Computed values

[DFT-HSE06] wurtzite AlN (P63mc), Ge on Al's site next to Hf on Al's site (remark: shallow levels aren't counted): maximum stable charge = 2 e, lowest charge at which the defect is stable = -2 e
[DFT-HSE06] HZO (HfZrO4) (Pc), Ga_Hf-Ga_Hf complex, ordered alloy structure (remark: the host may rearrange around Ga_Hf–Ga_Hf(0)): pair binding energy for neutral pair from neutral constituents (positive means attraction) = 1.63 eV
[r²SCAN with HSE06 band edges] LiInMo3O8 (P3m1), vanadium-on-Li substitution (remark: further charges may be stable): luminescence band width at 300 K for capture of an electron by the defect with charge +2 = 0.36 eV
[DFT-r2SCAN] Ca8In3 (P-1), (001) surface plane, half a plane of Ca termination above Ca and, on the other side, half a plane of Ca termination above 3 Ca: average surface energy = 0.62 J/m^2, average isotropic surface stress (positive = tensile) = 0.7 N/m